Calculated properties

* titanite-type CaSi2O5: AK13 calculated minimum direct energy gap 6.893 eV
* tetragonal LaVO4 in I41/amd, -2% uniaxial strain along [100]: r²SCAN calculated minimum direct energy gap 3.433 eV
* LiNbO3-type ZnTiO3 in #161, [0001]–[1-100] shear strain: +1.5%: HSE06 calculated minimum direct energy gap 4.617 eV, strain-induced change in total energy 0.496 meV/atom, tangential stress 1.025 GPa [experiment: unstrained ZnTiO3 (R-3): band gap 3.06 eV]
* GaBiTe in #62: M06-2X calculated minimum direct energy gap 3.089 eV